[DFT-r2SCAN] SrIr4Si3 (P4/mmm): quadrupole coupling size (Ir) = 119 MHz, highest NQR line (Ir) = 59.7 MHz